Simulation summary

Q: What does SevenNet-l3i5 (machine-learned potential) give for monoclinic In3Se [C2/m, no. 12] (remark: doubtful: it relaxed to a cell whose proportions differ from the given one's by over 8%)?
A: The volume is 27.9 Å³ per atom.

Q: What does r2SCAN+SOC give for a (100) slab of tetragonal RhPt3 [I4/mmm, no. 139] (t_film = 9.7 Å)?
A: The density of states within about 0.2 eV of the Fermi level is 1.642 states/eV per atom.

Q: What does LDA give for a (110) slab of tetragonal Mg2NiAg [P4/mmm, no. 123] (t_film = 19.5 Å)?
A: The work function is 4.19 eV.

Q: What does HSE06 give for the (010) surface of Ti2HgBr4 [C2/m] (5.2 Å film)?
A: The ionization energy is 4.53 eV.